Computed values

[hybrid DFT (HSE06)] α-CsCrCl3 (space group P63/mmc), spins ferromagnetic: total magnetic moment per atom = 0.80 μB per atom
[DFT (PBEsol)] tetragonal Ti4Rh5Ni (space group P4/mmm): crystallographic density D_x = 9.083 g cm⁻³, ⟨d_NN⟩ = 2.596 Å, lattice parameter a = 3.124 Å, cell length c = 14.33 Å, mean bond length between the Rh site and its 14 nearest neighbours = 2.808 Å
[DFT (PBEsol)] orthorhombic P2S5 (space group Fdd2): formation enthalpy = -0.08 eV per atom; vs experiment: P4S10 (P-1): formation enthalpy -364 kJ/mol (298 K)
[HSE06@PBE] SrSnHf2O6 (space group P4/mmm), at 4 GPa: theoretical bandgap energy = 4.25 eV
[HSEsol] WVTe4, sheet, on the lattice of WMoTe4: maximum local spin moment = 1.380 Bohr magnetons
[DFT (PBEsol)] trigonal AlInGa2O6 (space group P-3m1) (remark: doubtful: it includes the strain energy of another functional's geometry): formation enthalpy = -2.01 eV per atom
[revPBE] tetragonal BaPbCu4O4 (space group I-4m2) (remark: doubtful: it includes the strain energy of another functional's geometry): formation enthalpy = -0.84 eV per atom
[HSE06@PBE] tetragonal ordered Ga0.2Al0.8As (space group I-4), with the lattice vectors of GaAl4P5: theoretical bandgap energy = 1.95 eV
[DFT (r2SCAN)] orthorhombic W2Ge (space group Ibam): cell volume per atom = 15.3 Å^3/atom
[DFT-LDA] hexagonal ScBN2 (space group P-6m2) (remark: doubtful: it relaxed to a cell whose proportions differ from the given one's by over 8%): electronic DOS in a window of about ±0.2 eV centered on the Fermi energy = 0.442 states/eV per atom, average electron speed at the Fermi level = 1.797 10⁵ m/s
[EAM (force field)] cubic PdAu3 (space group Pm-3m), with the lattice vectors of NiAu3: bulk modulus B = 211 GPa
[DFT (PBE)] Sn2GeSe6, free-standing 2D crystal: electron affinity = 5.63 eV
[DFT (PBEsol)] rhombohedral InAlPAs (space group R3m) (remark: without LO-TO splitting): highest optical phonon frequency at Γ = 414 cm-1
[DFT-LDA] tetragonal AlCu (space group P4/mmm): electronic DOS in a window of about ±0.2 eV centered on the Fermi energy = 0.290 states/eV per atom
[DFT (PBE)] cubic CoGe: polycrystalline shear modulus in the Voigt-Reuss-Hill approximation = 69.42 GPa, Hill-averaged Young's modulus = 178.8 GPa, C11 = 212.6 GPa, C12 = 104.3 GPa, C44 = 82.00 GPa
[DFT (r2SCAN)] TiV4Si3 (space group I4/mcm), +3% biaxial strain in the (001) plane: cell volume per atom = 13.8 Å^3/atom